Simulation summary

crystal  space group  system  theory  remark  ΔE_sub [eV]
L21 AlAu2Sc  -  substitutional Ga on the Al site (Ga_Al), 1 in 8  HSE06  doubtful: it includes the strain energy of another functional's geometry  0.31
Al4PtRu3  No. 47  substitutional Ga on the Al site (Ga_Al) (next to 6 Al, 2 Pt and 6 Ru), 1 in 16  optB88-vdW  doubtful: it includes the strain energy of another functional's geometry  0.93
AlPtHf  No. 190  substitutional Sc on the Hf site (Sc_Hf), 1 in 12  r2SCAN  -  -0.29
SiC  No. 156  substitutional Ru on the Si site (Ru_Si) (site 5 of 5), 1 in 20  PET-OMat-S+D3(BJ) (machine-learned potential)  -  4.24
Ni3Ta  No. 223  substitutional Cu on the Ni site (Cu_Ni), 1 in 24  MACE-MPA-0 (machine-learned potential)  -  0.47
Ti3NbRu3Co  Amm2  Mn substituting for Co, 1 in 4  N12  doubtful: it includes the strain energy of another functional's geometry  -0.37
Sc2KRbS4  No. 187  substitutional Ca on the Sc site (Ca_Sc), 1 in 8  PBEsol  -  1.93
Pt9Ti2Ge  No. 123  substitutional Ni on the Pt site (Ni_Pt) (site 1 of 4), 1 in 18  PBEsol  -  0.06
Al4Ni3Ru  No. 123  substitutional Fe on the Ni site (Fe_Ni) (next to 8 Al and 6 Ni), 1 in 12  PBEsol  -  0.46
AgPt  No. 59  substitutional Au on the Ag site (Au_Ag), 1 in 16  MACE-MPA-0 (machine-learned potential)  -  0.08
SnTaHfS6  No. 156  substitutional F on the S site (F_S) (site 3 of 6), 1 in 24  r2SCAN  doubtful: it includes the strain energy of another functional's geometry  -1.81
LiZnCl3  Cmc21  Cu substituting for Zn, 1 in 6  r2SCAN+D4  doubtful: it includes the strain energy of another functional's geometry  2.41
SbPbF7  No. 2  substitutional Sn on the Pb site (Sn_Pb), 1 in 4  r2SCAN+rVV10  -  0.66
Pb8S6SeTe  No. 10  substitutional Li on the Pb site (Li_Pb) (site 3 of 4), 1 in 16  PBEsol  -  -0.50
AlIn2Te4  No. 121  substitutional Bi on the In site (Bi_In), 1 in 8  LDA  -  0.83
IrLiCs2Br6  No. 164  substitutional Cl on the Br site (Cl_Br), 1 in 18  PBEsol  -  -0.27
Fe2SrOSe2  No. 59  substitutional P on the Se site (P_Se), 1 in 8  HSE06  not the ground state  1.68
Sc9In3N2  P-3m1  Zn substituting for In (site 2 of 2), 1 in 6  LDA  doubtful: it includes the strain energy of another functional's geometry  0.87
La2MnIr3Si4  C222  Al substituting for Si (site 3 of 3), 1 in 12  HSE06  doubtful  0.71
La5Si2Sb  Fmmm  Ga substituting for Si, 1 in 8  r2SCAN  doubtful: it includes the strain energy of another functional's geometry  0.29
Al4GaP4As  No. 82  substitutional Sb on the P site (Sb_P), 1 in 16  BLYP  doubtful: it includes the strain energy of another functional's geometry  1.31
AlCo2Ta  No. 225  substitutional Zn on the Co site (Zn_Co), 1 in 16  LDA  doubtful: it includes the strain energy of another functional's geometry  1.27
V2Mg3O8  No. 64  substitutional W on the Mg site (W_Mg) (site 1 of 2), 1 in 6  WC  doubtful: it includes the strain energy of another functional's geometry  4.54
Al3Ni  No. 47  substitutional Zn on the Ni site (Zn_Ni), 1 in 8  PBEsol  doubtful  1.15
chalcopyrite GaCuTe2  No. 122  substitutional Cl on the Te site (Cl_Te), 1 in 16  HSE06  doubtful: it includes the strain energy of another functional's geometry  0.93
GaAl3P2As2  P-4m2  Sn substituting for Al (next to 4 As), 1 in 12  PET-OMAD-S+D3(BJ) (machine-learned potential)  -  0.82
ScAlO3 perovskite  Pnma  Fe substituting for Al, 1 in 8  HSE06  -  3.93
CuCoIrSi  No. 216  substitutional Au on the Cu site (Au_Cu), 1 in 8  HSE06  -  2.25
NbTiHf2Si8  No. 21  substitutional Ta on the Hf site (Ta_Hf), 1 in 8  r2SCAN+SOC  doubtful: it includes the strain energy of another functional's geometry  0.06
In2ZnCu2S5  No. 1  substitutional Hg on the In site (Hg_In) (site 1 of 2), 1 in 8  r2SCAN  -  1.59
wurtzite-stannite SnHgAg2Se4  -  substitutional Te on the Ag site (Te_Ag), 1 in 8  PET-OMat-S (machine-learned potential)  -  1.35
TaV2W3  P4/mmm  Re substituting for W (next to 8 V and 6 W), 1 in 12  r2SCAN+D3(BJ)-ATM  -  -0.84